| crystal | symmetry | case | method | distance from P to its nearest atom (in the bulk) [Å] | Löwdin charge of P (in the bulk) [e] |
|---|---|---|---|---|---|
| Ta | No. 229 | P solute substituting for Ta at the edge dislocation with Burgers vector 1/2⟨111⟩, 1/2⟨111⟩(110) slip system, dislocation line along ⟨112⟩, one defect every 8.0 Å along the dislocation | DFT-PBEsol | 2.8 | -0.18 |